Computed values

- amorphous MgAl2O4 network, one N2 molecule, guest in the most stable position of one cell, its centre 2.28 Å from the nearest atom of the empty glass, nearest guest–host pair N–Mg at 2.10 Å: r2SCAN on r2SCAN+rVV10 geometries (remark: not checked against measurements; a learned potential made the glass; bonds of the glass change) solution energy (relative to the free gas, negative if bound) 0.98 eV
- CoSi2 (Fm-3m, #225), Si-site Ca: DFT (r2SCAN) (remark: not checked against measurements) heat of solution of calcium (references: bulk Ca and bulk Si) 3.15 eV
- Pd2Si (P-62m, #189), Cl bound to the Si vacancy, lowest-energy Si site, Cl coordinated by 9 Pd, vacancy formation energy included, Cl referenced to Cl2 gas and Si to the pure element: DFT (r2SCAN) (remark: not checked against measurements) solution energy without ZPE correction 2.08 eV, zero-point-corrected energy of solution ΔE_sol 2.10 eV
- TiSi2 (Cmcm, #63), Si-site Sc, lowest-energy inequivalent site, rich limits bounded by the elemental phases or spontaneous vacancy formation, competing compounds not considered: RPBE on r2SCAN geometries (remark: not checked against measurements) solution energy of Sc under Ti-rich conditions, relative to bulk Sc -0.03 eV, solution energy of Sc under Si-rich conditions, relative to bulk Sc 0.66 eV
- Ta4N5 (I4/m, #87), C bound to the N vacancy, ground-state N site, CN of C = 5 Ta, including the cost of creating the vacancy, C from diamond, removed N to its elemental standard state: PBEsol on rescaled r2SCAN geometries (remark: not checked against measurements) solution energy without ZPE correction 1.75 eV
- amorphous Ga2O3 network, one N2 molecule, guest in the most stable position of one cell, its centre 2.36 Å from the nearest atom of the empty glass, nearest guest–host pair N–O at 2.37 Å: r2SCAN on r2SCAN+rVV10 geometries (remark: not checked against measurements; a learned potential made the glass) solution energy (relative to the free gas, negative if bound) 1.15 eV
- NbSi2 (P6_222, #180), Si-site Au: RPBE on r2SCAN geometries (remark: not checked against measurements) heat of solution of gold (references: bulk Au and bulk Si) 1.63 eV
- RuTi (Pm-3m), Be on Ru's site, rich limits set by the pure elements or spontaneous vacancies, ignoring other compounds: PBEsol on r2SCAN geometries (remark: not checked against measurements) solution energy of Be under Ru-rich conditions, relative to bulk Be 1.44 eV, solution energy of Be under Ti-rich conditions, relative to bulk Be -0.07 eV
- additional palladium atom in the amorphous Ir45Ta55 matrix, relaxed from the largest voids, site-averaged: DFT (r2SCAN) (remark: not checked against measurements; a learned potential made the glass) solution energy relative to bulk Pd 0.07 eV, insertion energy at the transition state of the easiest hop, with respect to bulk Pd 1.58 eV
- AuAl2 (Fm-3m, #225), Au-site Bi: DFT (r2SCAN) (remark: not checked against measurements) heat of solution of bismuth (references: bulk Bi and bulk Au) 2.65 eV
- NiSi (Pnma, #62), Si-site Ir: PBEsol on r2SCAN geometries (remark: not checked against measurements) heat of solution of iridium (references: bulk Ir and bulk Si) 2.33 eV
- interstitial magnesium impurity in amorphous hydrogenated carbon (a-C:H, 36% H), q = +2, EF = Eg/2 above the VBM, average of the lowest-energy sites of all cells: DD-PBE0 on r2SCAN geometries (remark: not checked against measurements; the glass is a bond-switching model) solution energy relative to a free Mg atom 1.92 eV
- Mo (Im-3m, #229), I bound to a monovacancy, I adjacent to 14 Mo, relative to the vacancy-free host and I2 gas: r2SCAN+rVV10 on rescaled r2SCAN geometries (remark: not checked against measurements) solution energy without ZPE correction 3.30 eV, dissolution energy with r2SCAN zero-point correction 3.32 eV
- amorphous Hf2Si2O5N2, one H2O molecule, at one cell's lowest site, centred 2.15 Å from the nearest atom of the undisturbed glass, closest contact H to O 1.29 Å: rev-vdW-DF2 on r2SCAN+rVV10 geometries (remark: not checked against measurements; a learned potential made the glass; for the intact gas, which may also react with the glass) solution energy (relative to the free gas, negative if bound) -0.68 eV
- additional tin atom in the amorphous Ta3N5 matrix, q = +4, EF = Eg/2 above the VBM, average of the lowest-energy sites of all cells: PBEsol on r2SCAN geometries (remark: not checked against measurements; a learned potential made the glass) solution energy relative to bulk Sn -1.39 eV, solution energy relative to a free Sn atom -4.96 eV
- TaSi2 (P6_222, #180), Si-site Pd: optB86b-vdW on r2SCAN geometries (remark: not checked against measurements) heat of solution of palladium (references: bulk Pd and bulk Si) 0.59 eV